{"formula": "CaInVF6", "sg": "P312", "case": "neutral native Ca interstitial, 27-atom supercell, elemental reference states", "xc": "PBEsol", "remark": "doubtful", "defect formation energy [eV]": -2.8}